| Formula | Symmetry | Case | Functional | Remark | Result | expt. |
|---|---|---|---|---|---|---|
| MnZrO3 | R-3 | - | r2SCAN with the gap of HSE06, with independent particles | - | film's extinction coefficient k at 248 nm 0.37; film's refractive index n at 248 nm 2.43 | - |
| MnGa2Se4 | I-42m | - | Boltzmann equation in the hybrid HSE06 | without scattering by spins | ratio of the best direction's lattice thermal conductivity to the worst's at 300 K by the Boltzmann equation in HSE06 1.76; lattice thermal conductivity in its worst direction at 300 K by the Boltzmann equation in HSE06 5.91 W/(m K); mean lattice thermal conductivity in HSE06 at 300 K 8.9 W/(m K) | - |
| TaNbS4 | Pm | - | r2SCAN+rVV10 | - | formation energy -1.22 eV/atom | - |
| YAuIn | P-62m | - | Meep, on r2SCAN | - | contrast of the mask's dense lines 94.6 %; mask's difference in best focus between two pitches 9.3 nm | - |
| Ba3BiN | P63/mmc | - | rev-vdW-DF2 | - | magnetic moment 0.00 μB/atom | - |
| Zn2TiO4 | P4322 | - | r²SCAN | - | density 5.33 g/cm³; energy above competing phases 12 meV/atom; cohesive energy 5.05 eV/atom | Zn2TiO4 (spinel, Fd-3m): density 5.12 g/cm³ |
| CdBe2Se3 | Fdd2 | - | r2SCAN+rVV10 | - | volume 20.3 Å³/atom | - |
| CuAu-ordered AgInS2 | - | - | strained cells' stresses (r2SCAN) | - | longitudinal modulus, as AMSET was given it 80 GPa | - |
| RbMo3Cl7 | C2/c | - | r2SCAN+U+rVV10 | - | bulk modulus 13 GPa | - |
| Th2SeI2 | R-3m | - | PBEsol, harmonic | - | lowest optical phonon at Γ (negative if imaginary) by PBEsol 61 cm⁻¹; highest phonon at Γ without the LO shift by PBEsol 232 cm⁻¹; lowest phonon among the waves that double the cell (negative if imaginary) by PBEsol 8 cm⁻¹; most imaginary phonon (negative, or 0 if there is none) by PBEsol 0 cm⁻¹; top of the phonon spectrum by PBEsol 232 cm⁻¹; mean phonon frequency by PBEsol 109 cm⁻¹ | - |
| V3C | Cmcm | - | r²SCAN | - | spin polarisation of the current, negative for the minority spin 0.00 %; lowest plasma frequency of any direction 3.84 eV; highest plasma frequency of any direction 4.12 eV; resistivity times mean free path 12.3 10⁻¹⁶ Ω m²; resistivity times mean free path, along the best axis 10.8 10⁻¹⁶ Ω m²; resistivity times mean free path, along the worst axis 13.7 10⁻¹⁶ Ω m² | - |
| Li2NiMnTi2O8 | C2/m | - | Boltzmann equation in r2SCAN+U | - | share of the lattice thermal conductivity that is tunnelling between modes at 300 K by the Boltzmann equation in r2SCAN+U 8.00 %; mean width of the phonons, as a share of their frequency, at 300 K by the Boltzmann equation in r2SCAN+U 3.40 % | - |
| LiNdCl4 | I41/a | - | r2SCAN+rVV10 | - | Debye mean of the sound speeds 2.06 km/s; highest sound speed in any direction 4.89 km/s; lowest sound speed in any direction 0.93 km/s; acoustic impedance of a polycrystal 14.2 MRayl; least lattice thermal conductivity at 300 K by Cahill's model 0.51 W/(m K) | - |
| Cd4BeTe5 | I-4 | - | r²SCAN | - | magnetic moment 0.00 μB/atom | - |
| La2IrCu3 | R-3m | spin-orbit: if heavy | the bands' velocities (r2SCAN, with PBEsol's spin-orbit correction) | - | plasma energy in r2SCAN 3.85 eV | - |
| MgSn2Sb2 | Cmc21 | - | r2SCAN+rVV10 | - | shear modulus 15 GPa; Young's modulus 39 GPa | - |